Calculated properties

Calculations on a neutral Be vacancy (site 3 of 3) in MgBe3O4 (Cm) (32-atom cell) with DFT-LDA yield a total spin moment ms of the cell of 1.999 Bohr magnetons and a largest local magnetic moment (spin contribution) of 0.343 Bohr magnetons.
Calculations on a neutral native nitrogen interstitial (N_i) in wurtzite AlN (P63mc) (48-atom host supercell) with DFT (PBE) yield a total spin moment ms of the cell of 1 Bohr magnetons and a largest local magnetic moment (spin contribution) of 0.378 Bohr magnetons.
With DFT-LDA, we obtain for a neutral germanium vacancy (V_Ge) in GeSi2O6 (C2) (36-atom host supercell) a total spin moment ms of the cell of 4 Bohr magnetons and a largest local magnetic moment (spin contribution) of 0.848 Bohr magnetons.
With DFT-LDA, we obtain for Bi substituting for Se in a sheet of Sb2SeTe2 (under +1.2% of biaxial strain in its plane, 1 in 7) (remark: doubtful) a total spin moment ms of the cell of 0.014 Bohr magnetons and a largest local magnetic moment (spin contribution) of 0.001 Bohr magnetons.
Calculations on a neutral aluminum vacancy (V_Al) (6-fold site) in YAl3O6 (C2/m) (30-atom host supercell) with DFT (PBE) yield a total spin moment ms of the cell of 3 Bohr magnetons and a largest local magnetic moment (spin contribution) of 0.356 Bohr magnetons.
With PBE+D3(BJ), we obtain for Te substituting for Br in HgBrI (P-4m2) (25% Te) a total spin moment ms of the cell of 0.999 Bohr magnetons and a largest local magnetic moment (spin contribution) of 0.349 Bohr magnetons.
With PBE+D3(BJ), we obtain for bromine on the selenium site (Br_Se) (site 1 of 4) in WMoSe4 (P-3m1) (1 out of 24) (remark: doubtful) a total spin moment ms of the cell of 0.197 Bohr magnetons and a largest local magnetic moment (spin contribution) of 0.032 Bohr magnetons.
Calculations on a neutral magnesium vacancy (V_Mg) (site 1 of 2) in Mg5ZnO6 (P31m) (36-atom host supercell) with DFT (PBEsol) (remark: doubtful: the cell isn't fully relaxed) yield a total spin moment ms of the cell of 1.324 Bohr magnetons and a largest local magnetic moment (spin contribution) of 0.303 Bohr magnetons.
With DFT-LDA, we obtain for mercury on the aluminum site (Hg_Al) in LaYAl2O6 (R32) (1 out of 8) a total spin moment ms of the cell of 1 Bohr magnetons and a largest local magnetic moment (spin contribution) of 0.163 Bohr magnetons.
Calculations on a neutral Nb interstitial in ScPb2NbO6 (Amm2) (30-atom cell) with DFT (PBEsol) (remark: doubtful: the moment doesn't fit the electron count, so bands are partly filled on this k-mesh) yield a total spin moment ms of the cell of 0.875 Bohr magnetons and a largest local magnetic moment (spin contribution) of 0.635 Bohr magnetons.
With DFT (PBEsol), we obtain for barium on the sodium site (Ba_Na) in NaNbSe2 (P63/mmc) (25% Ba-doped, under +1.2% (0001) epitaxial strain) (remark: doubtful: the moment doesn't fit the electron count, so bands are partly filled on this k-mesh) a total spin moment ms of the cell of 0.625 Bohr magnetons and a largest local magnetic moment (spin contribution) of 0.239 Bohr magnetons.
With DFT (PBEsol), we obtain for C substituting for N (site 3 of 6) in GaAlN2 (P3m1) (1 in 24) (remark: doubtful: the moment doesn't fit the electron count, so bands are partly filled on this k-mesh) a total spin moment ms of the cell of 0.750 Bohr magnetons and a largest local magnetic moment (spin contribution) of 0.253 Bohr magnetons.
Calculations on Cd substituting for Ga (site 3 of 3) in InGaN2 (P3m1) (1 in 9) with PBE0 (remark: doubtful) yield a total spin moment ms of the cell of 0.000 Bohr magnetons and a largest local magnetic moment (spin contribution) of 0.000 Bohr magnetons.
Calculations on Hf substituting for Nb in KNbCl6 (P21) (1 in 4) with DFT (PBE) (remark: doubtful) yield a total spin moment ms of the cell of 0.486 Bohr magnetons and a largest local magnetic moment (spin contribution) of 0.081 Bohr magnetons.
With AM05, we obtain for antimony on the silicon site (Sb_Si) in beta-Si3N4 (1 out of 18) a total spin moment ms of the cell of 1 Bohr magnetons and a largest local magnetic moment (spin contribution) of 0.220 Bohr magnetons.
Calculations on vanadium on the zirconium site (8-fold site) in Zr3GeO8 (I-42m) (1 out of 6) with DFT (PBEsol) (remark: doubtful) yield a total spin moment ms of the cell of 1 Bohr magnetons.
With r2SCAN meta-GGA, we obtain for mercury on the aluminum site (Hg_Al) in OsAl2 (I4/mmm) ((001)-oriented, in-plane biaxial strain of -1.6%, 1 of 32 sites doped) (remark: doubtful) a total spin moment ms of the cell of 0.000 Bohr magnetons and a largest local magnetic moment (spin contribution) of 0.000 Bohr magnetons.
Calculations on bismuth on the titanium site (Bi_Ti) (site 2 of 2) in BaSrTi2O6 (R3m) (25% Bi-doped) with RPBE (remark: doubtful) yield a total spin moment ms of the cell of 0.440 Bohr magnetons and a largest local magnetic moment (spin contribution) of 0.083 Bohr magnetons.
Calculations on yttrium on the strontium site (Y_Sr) in SrCrO4 (P21/c) (1 out of 4) with PBE+U yield a total spin moment ms of the cell of 1 Bohr magnetons and a largest local magnetic moment (spin contribution) of 0.793 Bohr magnetons.
Calculations on fluorine on the oxygen site (F_O) (site 1 of 4) in Ruddlesden–Popper Li2SrNb2O7 (Cmcm) (1 out of 14) with DFT (PBEsol) (remark: doubtful) yield a total spin moment ms of the cell of 0.248 Bohr magnetons and a largest local magnetic moment (spin contribution) of 0.098 Bohr magnetons.
Calculations on a neutral Li interstitial in AlF3 (Pm-3m) (32-atom cell) with r2SCAN meta-GGA (remark: doubtful) yield a total spin moment ms of the cell of 0.391 Bohr magnetons and a largest local magnetic moment (spin contribution) of 0.006 Bohr magnetons.
Calculations on a lanthanum substitutional (La_Sr) in face-centered cubic Sr (12.5% La-doped) with revPBE (remark: doubtful) yield a total spin moment ms of the cell of 1.094 Bohr magnetons.
With DFT (PBE), we obtain for a neutral native carbon interstitial (C_i) in SnSi4C5 (P3m1) (30-atom host supercell) a total spin moment ms of the cell of 2 Bohr magnetons and a largest local magnetic moment (spin contribution) of 0.369 Bohr magnetons.
Calculations on a neutral nitrogen vacancy (V_N) in GaScN2 (P-4m2) (32-atom host supercell) with DFT (PBE) (remark: doubtful: the moment doesn't fit the electron count, so bands are partly filled on this k-mesh) yield a total spin moment ms of the cell of 0.778 Bohr magnetons and a largest local magnetic moment (spin contribution) of 0.041 Bohr magnetons.
Calculations on a neutral zinc vacancy (V_Zn) in Mg2CdZnO4 (P3m1) (32-atom host supercell) with DFT (PBE) yield a total spin moment ms of the cell of 1.999 Bohr magnetons and a largest local magnetic moment (spin contribution) of 0.359 Bohr magnetons.
With r2SCAN meta-GGA, we obtain for a neutral indium vacancy (V_In) in InGa2AlO6 (R3) (40-atom host supercell) a total spin moment ms of the cell of 3 Bohr magnetons and a largest local magnetic moment (spin contribution) of 0.474 Bohr magnetons.
With DFT (PBEsol), we obtain for nickel on the cobalt site (Ni_Co) in ZrCoH3 (Cmcm) (25% Ni-doped) (remark: doubtful) a total spin moment ms of the cell of 1.194 Bohr magnetons.
With DFT (PBE), we obtain for mercury on the thallium site (Hg_Tl) in Tl2SiF6 (Fm-3m) (1 out of 8) a total spin moment ms of the cell of 1 Bohr magnetons and a largest local magnetic moment (spin contribution) of 0.851 Bohr magnetons.
With HSE06 hybrid DFT, we obtain for a neutral lithium interstitial defect (Li_i) in Hf4ZrTi3S16 (P-3m1) (24-atom host supercell) (remark: doubtful) a total spin moment ms of the cell of 0.001 Bohr magnetons and a largest local magnetic moment (spin contribution) of 0.003 Bohr magnetons.
Calculations on F substituting for O (4-fold site) in NaCu7O4 (C2/m) (1 in 8) with r2SCAN meta-GGA (remark: doubtful) yield a total spin moment ms of the cell of 0.959 Bohr magnetons.
With DFT (PBEsol), we obtain for Ni substituting for Zn (site 2 of 2) in CdZn2O3 (P21) (1 in 8) (remark: doubtful: it relaxed to a cell whose proportions differ from the given one's by over 8%) a total spin moment ms of the cell of 2.125 Bohr magnetons and a largest local magnetic moment (spin contribution) of 1.501 Bohr magnetons.
Calculations on a neutral hydrogen interstitial defect (H_i) in AlBN2 (P3m1) (36-atom simulation cell, -1% equibiaxial strain parallel to (0001)) with DFT-LDA yield a total spin moment ms of the cell of 1 Bohr magnetons and a largest local magnetic moment (spin contribution) of 0.131 Bohr magnetons.